Computed values

According to rev-vdW-DF2, Al in place of one Si atom 5.1 Å below the Si-terminated C49-TiSi2(021) surface (axes a < c < b) (remark: the real surface would probably be partly covered by its own adatoms) has a Δz of Al from the topmost clean-surface atoms (positive outward) of -5.09 Å, a shift of Al from its lattice site of 0.02 Å, an Al–Si NN distance of 2.54 Å, an Al–Ti NN distance of 2.70 Å, a Bader charge on Al of 1.10 e and a greatest distance moved by a host atom of 0.07 Å.
According to rev-vdW-DF2, Al_Ni in NiSi(010) (Ni/Si-terminated, site depth 1.6 Å) (indices refer to a cell with b < a < c) (remark: metastable, as a structure with a displaced host atom lies lower) has a Δz of Al from the topmost clean-surface atoms (positive outward) of -1.38 Å, a shift of Al from its lattice site of 0.32 Å, an Al–Ni NN distance of 2.44 Å, an Al–Si NN distance of 2.47 Å, a Bader charge on Al of 1.81 e and a greatest distance moved by a host atom of 0.50 Å.